1. anatase titanium dioxide, complex formed by an aluminum atom occupying a titanium lattice site and a nitrogen atom occupying an oxygen lattice site, ground-state structure at each charge state q: HSE (remark: an unsure charge correction; not checked against measurements) ΔEf (q = +4, EF = E_VBM) at a hydrostatic volume change ΔV/V0 = +1.5% -357 meV, ΔE_form (+2% biaxial strain, (001) plane, q = +4, EF at VBM) -438 meV, strain-induced shift in formation energy for the lowest-energy defect orientation, uniaxial stress along [100], +1% strain, q = +4, EF = E_VBM -160 meV
2. alpha-quartz silica in P3221, #154, complex formed by a nitrogen atom occupying an oxygen lattice site and an interstitial fluorine atom, ground-state structure at each charge state q: HSE (remark: the supercell may bias an open shell's anisotropy; not checked against measurements) ΔEf (q = -1, EF = E_VBM) at a hydrostatic volume change ΔV/V0 = +1.5% -92 meV, ΔE_form (+2% biaxial strain, (001) plane, q = -1, EF at VBM) -260 meV, strain-induced shift in formation energy for the lowest-energy defect orientation, uniaxial stress along [100], -1% strain, q = -1, EF = E_VBM 45 meV, strain-induced shift in formation energy for the lowest-energy defect orientation, uniaxial stress along [100], +1% strain, q = -1, EF = E_VBM -93 meV